WMo [Cmmm], (100) surface, 7.9 Å film by PBEsol => surface energy 4.04 J/m2
ordered PbS₀.₅Se₀.₅(1 1 0) surface [P4mm], slab thickness = 9.2 Å by PBEsol => surface energy 0.30 J/m2
ε-Ti₂N(0 0 1) surface, slab thickness = 6.1 Å by r2SCAN => surface energy 2.87 J/m2
PtPb4 [Ccce], (001) surface, 6.7 Å film by PBE (remark: doubtful: it includes the strain energy of another functional's geometry) => surface energy 0.48 J/m2